Computed values

Formula, Symmetry, Case, Theory, Remark, ΔEf [eV]
Al₂HfMg, P4/mmm, "Mg(Hf)[0], 32-atom cell, from the pure elements", DFT-HSE06, doubtful: it includes the strain energy of another functional's geometry, 1.48